Oxygen-site selenium in sapphire (Al₂O₃) (Se relaxed into a vacancy–Se_i-like complex with q = +4, phonon–electron scattering omitted, directional avg.) was studied in r2SCAN + T-matrix and Boltzmann transport (remark: this method missed its lab check on dopants that give free carriers; the defect's scattering is probably a little low), where its phononic thermal conductivity at 300 K with 1 × 10¹⁷ defects per cubic centimeter equals 39.5 W/(m K), its phonon thermal conductivity at 300 K and a defect density of 1 × 10¹⁸ cm⁻³ equals 39.1 W/(m K), its phonon contribution to the thermal conductivity at 300 K with 1 × 10¹⁹ defects per cm³ equals 35.7 W/(m K), its lattice thermal conductivity κL (300 K, 1e20 defects/cm³) equals 22.8 W/(m K) and its lattice thermal conductivity (LTC) with 1 × 10^21 defects/cm^3 at T = 300 K equals 10.1 W/(m K).